Calculated properties

| compound | space group | system | method | remark | result |
|---|---|---|---|---|---|
| C-type Sc$_{2}$O$_{3}$ | - | nearest-neighbor $\mathrm{F_{O}}$–$\mathrm{H_{i}}$ pair, charge -1, C1 symmetry, local vibrational mode: the 3rd highest of 3 | r²SCAN | - | harmonic wavenumber 933 cm-1; harmonic wavenumber (80-site cell, one k-point) 912 cm-1 |
| wurtzite ZnO | P6$_{3}$mc | $\mathrm{Rh_{Zn}}$ defect, neutral defect with 3 unpaired electrons | r2SCAN + T-matrix | not checked against measurements; leaves out scattering by the defect's spin or reorientation | lowest resonant phonon-scattering frequency (sharp or broad, from the scattering phase shifts) 1.8 THz |
| amorphous In-Ga oxide (In:Ga = 3:1) | - | O atom (bonded to 2 In and 1 Ga; 3.13 Å from the defect) at an O vacancy (charge 0; the missing O was bonded to 3 In; nearest metals In at 1.6 Å, In at 2.2 Å, In at 2.6 Å, In at 2.8 Å and Ga at 3.0 Å) | LAK on r2SCAN geometries | such values missed their lab check; a learned potential made the glass | quadrupole coupling C_Q of ¹⁷O 5.83 MHz |
| an extra Cl atom in amorphous Ti37Al27C36 | - | in one cell, at the most stable site, with nearby atoms Al 2.30, Ti 2.41, Ti 2.57, Ti 2.71 Å away | r²SCAN | a most stable site has a host atom moved to another place, and a lower one may have been missed; a learned potential made the glass | vibrational frequency of Cl in the fixed host (lowest of three modes) 181 cm⁻¹; vibrational frequency of Cl in the fixed host (middle of three modes) 256 cm⁻¹; vibrational frequency of Cl in the fixed host (highest of three modes) 298 cm⁻¹ |
| InGaZnO4 | P2/m | Ga on Zn's site next to a vacancy of In, with its cations ordered, on the In site with 6 O neighbours at a mean 2.19 Å, net spin 1 μB at charge -1 and 0 μB at charge -2 | HISS | such values missed their lab check | emission width at 0 K (electron capture at charge -1) 0.53 eV |
| NbSi$_{2}$ | P6$_{2}$22 | freestanding (0001) thin film (t = 1.1 nm), 5-layer slab | PBEsol + non-self-consistent spin-orbit coupling on rescaled r2SCAN geometries | - | density of states at the Fermi level 0.902 states/(eV atom) |
| bare diamond(100), with symmetric dimers (2×1) | - | surface C atom (bonded to 3 C, and to O of the adsorbate; 0.1 Å above the adsorbate-free surface's top heavy atom; one of 2 alike) beside reacted acetic acid (split into C2H3O2 (on C) and H (on C)), coverage 0.99 per nm² | PBEsol ΔSCF on r2SCAN+rVV10 geometries | other products may be lower | core-level C 1s binding energy (from the vacuum level of the adsorbate-free surface, calibrated to one measured line) 291.75 eV; core-level C 1s binding-energy shift (relative to the substrate's own line) 0.69 eV |
| InAl$_{3}$P$_{4}$ | P$\bar{4}$3m | $\mathrm{Pt_{Al}}$ defect, atomically ordered alloy, each species in equilibrium with its pure elemental phase | rev-vdW-DF2 with HSE06 band edges | not checked against measurements | formation energy with Fermi level in mid gap 2.32 eV; most stable charge with Fermi level in mid gap 0.00 e |
| gas-phase dissociation NbF4(NHtBu)⁻ → NbF4⁻ + NHtBu | - | - | ωB97M-V//ωB97X-D3(BJ) | not checked against measurements | dissociation energy at 0 K 3.36 eV |
| amorphous indium gallium oxide (In:Ga = 1:5 in atomic ratio) with interstitial hydrogen | - | - | HSE06 (relaxed in HSE06) + transition-state theory with r2SCAN prefactors | a learned potential made the glass; the activation energy is too high, to judge by measurements | standard deviation over samples of the activation energy of the defect's diffusivity (charge +1, 100 to 400 °C) 0.13 eV |
| clean GaN(10$\bar{1}$0) surface | - | N atom (bonded to 2 C and Sn; one of 2 alike) of intact adsorbed Sn(NMe2)4, adsorbed at an areal density of 1.01/nm² | r2SCAN+rVV10 | - | shortest bond length N-C 1.44 Å; longest bond length N-C 1.45 Å; bond length N-Sn 2.04 Å; height above the adsorbate-free surface's top heavy atom 3.6 Å |
| non-crystalline GeSe$_{2}$ | - | reaction Ge-Se + H2O → Ge-OH + H-Se of one molecule with one Ge-Se bond, breaking one 2.41 Å bond, chosen for its low saddle-point energy, between an attacked Ge with 4 Se ligands and a leaving Se linking 2 Ge at an angle of 108° | r2SCAN on r2SCAN+rVV10 geometries | not checked against measurements; a learned potential made the glass | energy of the molecule beside the bond before it reacts (relative to the free gas and the empty glass) -0.26 eV |